DFT results

A surface Ru atom (bonded to 4 H and 9 Ru, and to Si of the adsorbate; 0.3 Å above the adsorbate-free surface's top heavy atom; one of 2 alike) beside intact adsorbed SiH3(NMe2) on Ru(0001) surface with a monolayer of hydrogen adsorbed at fcc hollow sites (adsorption density 0.99 nm⁻²) was studied in r2SCAN+rVV10, where its min. Ru-H bond distance equals 1.66 angstrom, its longest Ru–H bond length equals 1.94 angstrom, its d_min(Ru–Ru) equals 2.70 angstrom, its longest Ru-Ru bond distance equals 2.87 angstrom and its Ru(surface)-Si(adsorbate) bond distance equals 2.37 angstrom.